First-principles data

OFR2 run on tetragonal Ca2Pt2Pd2P3 (I-4m2), neutral point defect Ca_Pt, pure-element reservoirs, 36-atom supercell (remark: doubtful: it includes the strain energy of another functional's geometry) finished: defect formation energy = 0.94 eV
PET-MAD-S 1.6 (machine-learned potential) run on cubic BaSrAl4 (F-43m), neutral point defect V_Ba, pure-element reservoirs, 24-atom supercell finished: defect formation energy = 2.12 eV